{"compound": "trigonal AgInTe2 (silver indium telluride)", "space_group": "#156", "system": "(0001) biaxial strain, ε = +1.6%", "method": "r2SCAN", "density of states within about 0.2 eV of the Fermi level [states/eV per atom]": 0.130}
{"compound": "orthorhombic calcium lanthanum selenide (Ca3LaSe4)", "space_group": "#65", "system": "uniaxial strain ε = -0.75% along [010]", "method": "vdW-DF-cx", "density of states within about 0.2 eV of the Fermi level [states/eV per atom]": 0.281}
{"compound": "Pb2MgGeS4", "space_group": "Pmm2", "method": "PBEsol", "lowest optical phonon at the zone centre (negative if imaginary) [cm⁻¹]": -109.8}
{"compound": "tetragonal Al7PSb6", "space_group": "#119", "system": "uniaxial strain ε = +0.5% along [100]", "method": "r2SCAN", "energy relative to the unstrained cell [meV/atom]": 0.206, "uniaxial stress, positive in tension [GPa]": 0.459}
{"compound": "hexagonal manganese germanide (Mn2Ge)", "space_group": "#194", "system": "ferromagnetic configuration", "method": "LDA", "remark": "doubtful: it includes the strain energy of another functional's geometry", "formation energy [eV/atom]": -0.01}
{"compound": "cubic PdGe (palladium monogermanide)", "space_group": "#216", "method": "PET-OMAD-S (machine-learned potential)", "formation energy [eV/atom]": 0.07}
{"compound": "rhombohedral Cd2Zn3S3Se2", "space_group": "#160", "method": "LDA", "computed smallest direct gap [eV]": 0.971}
{"compound": "ZnGa2SnO6", "space_group": "R3", "system": "+2% uniaxial strain along [11-20]", "method": "LDA", "mean electron effective mass [m_e]": 0.20}